DFT results

crystal	symmetry	functional	result
PtGe2	Pnnm, No. 58	DFT-r2SCAN	smallest principal plasma frequency 3.87 eV; ωp (maximum over directions) 4.96 eV; a-axis plasma frequency 3.93 eV; ħω_p,b 4.96 eV; ωp,c 3.87 eV; rms Fermi velocity 6.07 10⁵ m/s
Zr5BSb3	P6_3/mcm, No. 193	DFT-r2SCAN	smallest principal plasma frequency 2.25 eV; ωp (maximum over directions) 2.75 eV; a-axis plasma frequency 2.25 eV; ħω_p,b 2.25 eV; ωp,c 2.75 eV; rms Fermi velocity 3.86 10⁵ m/s
AlHf3N	Cmcm, No. 63	r2SCAN+rVV10	smallest principal plasma frequency 1.90 eV; ωp (maximum over directions) 5.66 eV; a-axis plasma frequency 5.66 eV; ħω_p,b 1.90 eV; ωp,c 3.38 eV; rms Fermi velocity 4.65 10⁵ m/s
Ni5Mn3	Cmmm, No. 65	DFT-r2SCAN	smallest principal plasma frequency 3.29 eV; ωp (maximum over directions) 3.79 eV; a-axis plasma frequency 3.29 eV; ħω_p,b 3.74 eV; ωp,c 3.79 eV; rms Fermi velocity 3.03 10⁵ m/s
Ag2TeS2	C2/m, No. 12	r2SCAN+rVV10	smallest principal plasma frequency 1.83 eV; ωp (maximum over directions) 3.02 eV; a-axis plasma frequency 1.83 eV; ħω_p,b 2.89 eV; ωp,c 2.98 eV; rms Fermi velocity 5.51 10⁵ m/s
Ti8ON7	Fm-3m, No. 225	DFT-r2SCAN	smallest principal plasma frequency 4.52 eV; ωp (maximum over directions) 4.52 eV; a-axis plasma frequency 4.52 eV; ħω_p,b 4.52 eV; ωp,c 4.52 eV; rms Fermi velocity 4.41 10⁵ m/s
Zr3Te	I-4	DFT-r2SCAN	smallest principal plasma frequency 1.20 eV; ωp (maximum over directions) 1.43 eV; a-axis plasma frequency 1.43 eV; ħω_p,b 1.43 eV; ωp,c 1.20 eV; rms Fermi velocity 1.54 10⁵ m/s
Cu2SnTe2S	Imm2	DFT-r2SCAN	smallest principal plasma frequency 1.29 eV; ωp (maximum over directions) 1.86 eV; rms Fermi velocity 3.70 10⁵ m/s; resistivity × mean free path (ρλ) 84.3 10⁻¹⁶ Ω m²; resistivity–mean free path product along the most favorable axis 59.4 10⁻¹⁶ Ω m²; resistivity–mean free path product along the least favorable axis 108.7 10⁻¹⁶ Ω m²